r2SCAN+rVV10 predicts that MgSb2F12 (space group P-1, No. 2) has a rate of change of the band gap with pressure of 0.9 meV/GPa, a theoretical dE_g/d ln V of -0.02 eV, a theoretical rate of change of the minimum vertical gap with the natural logarithm of volume of 0.05 eV and an inverse volume compressibility of 26.0 GPa.
r2SCAN+rVV10 predicts that C6H15N3O7 (space group P2_1, No. 4) has a hull distance of 240 meV atom⁻¹, a crystal binding energy relative to isolated atoms of 4.27 eV/atom and a theoretical density of 1.56 g cm⁻³.
r2SCAN+rVV10 predicts that TaW2Se2S4 (space group P3m1, No. 156) has a N(E_F) including spin-orbit coupling of 0.15 per eV per atom.
r2SCAN+rVV10 predicts that Pt2Te3 (space group R-3c, No. 167) has a real part of the dielectric function at 633 nm of 0.56 and an imaginary part of the dielectric function at 633 nm of 16.
r2SCAN+rVV10 predicts that C15H14AuCl2NS2 (space group C2/c, No. 15) has a theoretical SOC-corrected minimum direct gap of 2.08 eV.
DFT (r2SCAN) gives LaPd3Ge (space group I4mm) a volume of 19.3 Å³/atom.
DFT (r2SCAN) predicts that CaPdUO6 (space group P-31c, No. 163) has an electric field gradient V_zz at Ca of -1.03 ×10²¹ V/m², an electric field gradient asymmetry η at the calcium nucleus of 0.00, an unsigned quadrupole coupling constant (QCC) of Ca of 1.02 MHz, a highest nuclear quadrupole resonance frequency of calcium of 0.219 MHz, an electric field gradient V_zz at U of 39.5 ×10²¹ V/m² and an electric field gradient asymmetry η at the uranium nucleus of 0.00.
r2SCAN+rVV10 predicts that CaMn2Sb2 (space group P-3m1, No. 164) has a magnetic moment per atom of 0.00 μB per atom.
r2SCAN+U+rVV10 gives NiRe2O8·4H2O (space group P-1, No. 2) an electric field gradient V_zz at Ni of 3.91 ×10²¹ V/m², an electric field gradient asymmetry η at the nickel nucleus of 0.61, an unsigned quadrupole coupling constant (QCC) of Ni of 15.3 MHz, a highest nuclear quadrupole resonance frequency of nickel of 8.11 MHz, an electric field gradient V_zz at Re of -3.73 ×10²¹ V/m² and an electric field gradient asymmetry η at the rhenium nucleus of 0.59.
DFT (r2SCAN) predicts that Y3Sc (space group Cmcm) has an unscreened plasma frequency of 2.57 eV, a √⟨v_F²⟩ of 3.02 ×10⁵ m/s, a resistivity–mean free path product (ρλ) of 24.0 ×10⁻¹⁶ Ω m², a smallest principal plasma frequency of 2.07 eV, a maximum plasma energy ħω_p of 3.33 eV and a product of bulk resistivity and mean free path (ρ_0λ) along the optimal axis of 15.0 ×10⁻¹⁶ Ω m².
DFT (r2SCAN) gives Ba2Pt3In5 (space group Ibam, No. 72) a Ba 5p electron count per atom (filled states) of 6.0, a band center ε_5p − E_F of occupied Ba states of -13.64 eV, a Pt 5d electron count per atom (filled states) of 9.2, a band center ε_5d − E_F of occupied Pt states of -2.96 eV, an In 5s electron count per atom (filled states) of 1.3 and a band center ε_5s − E_F of occupied In states of -5.55 eV.
r2SCAN+rVV10 predicts that AgSbSBr2 (space group Cmcm, No. 63) has an electron m* (∥ a) of 0.17 m0, an effective mass of electrons along the crystallographic c axis of 0.32 m0 and an effective mass of electrons along the crystallographic b axis of 4.2 m0.
DFT (r2SCAN) gives MgAu3Zn2 (space group Cmmm, No. 65) an electric field gradient V_zz at Mg of -0.17 ×10²¹ V/m², an electric field gradient asymmetry η at the magnesium nucleus of 0.50, an unsigned quadrupole coupling constant (QCC) of Mg of 0.795 MHz and a highest nuclear quadrupole resonance frequency of magnesium of 0.228 MHz.
r2SCAN+rVV10 predicts that Bi3S4Cl (space group C2/m) has a volume of 24.5 Å³/atom.
hybrid DFT (HSE06) predicts that K2AgF5 (space group C2/c) has a theoretical energy gap of 2.29 eV.
r2SCAN+rVV10 predicts that C2H3N5O2 (space group P21/c) has a C 2p electron count per atom (filled states) of 2.6, a centre of gravity of the occupied C 2p states with respect to the top of the valence band of -4.03 eV, a H 1s electron count per atom (filled states) of 0.7, a centre of gravity of the occupied H 1s states with respect to the top of the valence band of -4.18 eV, an O 2p electron count per atom (filled states) of 4.4 and a centre of gravity of the occupied O 2p states with respect to the top of the valence band of -2.32 eV.